Simulation summary

Calculations on gaseous SbH2I (name: dihydridoiodoantimony) with ωB97X-D3(BJ) yield a Hirshfeld charge of the antimony atom of 0.23 e, a per-atom H Hirshfeld charge of -0.05 e and a Hirshfeld charge of the iodine atom of -0.14 e.